Calculated properties

clean Co(0001), ordered monolayer of the thiol C11H24S (R-SH → RS* + ½ H2, R = undecyl), 5.44 molecules per square nanometre, with 2 in the computational cell by BEEF-vdW on rev-vdW-DF2 geometries (remark: not checked against measurements; uncertain by about 0.2 μB) -> change in the ferromagnetic slab's spin moment on coating -0.4 μB per molecule